Computed values

According to r2SCAN meta-GGA, Sr₅Si₂As (Fmmm) has an electronic DOS in a window of about ±0.4 eV centered on the Fermi energy of 0.308 states/eV per atom.